Simulation summary

Calculations on Al1 Ga1 In2 O6 (space group No. 146) ((0001) plane strained biaxially by -4.5%, remaining dimensions unchanged) with SevenNet-0 (machine-learned potential) yield a strain energy per atom of 69.13 meV atom⁻¹ and an average in-plane stress (tensile positive) of -24.64 GPa.
Calculations on P4 Tl1 Y3 Zn1 (space group No. 215) ((001) plane strained biaxially by +1.6%, remaining dimensions unchanged) with PET-OMAD-S (machine-learned potential) yield a strain energy per atom of 4.332 meV atom⁻¹ and an average in-plane stress (tensile positive) of 1.435 GPa.
With DFT (PBE), we obtain for Cd2 Pb1 S1 Se2 (space group No. 164) (biaxial ε$_∥$ = +3.6%, (0001) plane) a strain energy per atom of 16.79 meV atom⁻¹ and an average in-plane stress (tensile positive) of 2.938 GPa.
With PET-OMAD-S (machine-learned potential), we obtain for Pt1 S4 Sn1 (space group No. 74) (+1.5% shear, axes [100] and [010]) a strain energy per atom of 0.321 meV atom⁻¹ and a σ$_{shear}$ of 0.313 GPa.
Calculations on Sn2 Ti2 Zn2 Zr1 (space group No. 69) ((010) plane strained biaxially by -3%, remaining dimensions unchanged) with DFT (PBE) yield a strain energy per atom of 31.04 meV atom⁻¹ and an average in-plane stress (tensile positive) of -9.275 GPa.
With rev-vdW-DF2, we obtain for MoSeTe (space group P-6m2) (-2% biaxial strain in the (0001) plane) (remark: doubtful) a strain energy per atom of 11.11 meV atom⁻¹.
With MACE-MPA-0 (machine-learned potential), we obtain for Mn3 S1 Se2 (space group No. 12) (biaxial ε$_∥$ = +3%, (010) plane) a strain energy per atom of 10.70 meV atom⁻¹ and an average in-plane stress (tensile positive) of 2.962 GPa.
With PBE+D3(BJ), we obtain for W2S3Te (space group Imm2) (+1.6% biaxial strain in the (010) plane, other dimensions held) a strain energy per atom of 7.400 meV atom⁻¹ and an average in-plane stress (tensile positive) of 3.834 GPa.
Calculations on C3 Ge1 Si4 (space group No. 186) (uniaxial [0001] strain of -4.5%, laterally clamped) with DFT (PBEsol) yield a strain energy per atom of 35.02 meV atom⁻¹ and a longitudinal stress in uniaxial tension (+) or compression (−) of -20.12 GPa.
With rigid-ion Morse (force field), we obtain for MgZn2O3 (space group P-3m1) (+4.5% biaxial strain in the (0001) plane) a strain energy per atom of 39.14 meV atom⁻¹ and an average in-plane stress (tensile positive) of 14.01 GPa.
With EAM (force field), we obtain for Pt2AuAg (space group P2/m) (+0.75% biaxial strain in the (001) plane) a strain energy per atom of 1.396 meV atom⁻¹ and an average in-plane stress (tensile positive) of 1.882 GPa.
Calculations on Ba1 O6 Sr1 Zr2 (space group No. 123) ((001) plane strained biaxially by +2%, remaining dimensions unchanged) with rigid-ion Morse (force field) yield a strain energy per atom of 15.57 meV atom⁻¹ and an average in-plane stress (tensile positive) of 8.039 GPa.